Calculated properties

crystal; case; theory; θ_max(C–Rh–H) [degrees]
gaseous RhH(CO)3⁺; doublet, cation of: tricarbonylhydridorhodium; ωB97X-D3(BJ); 180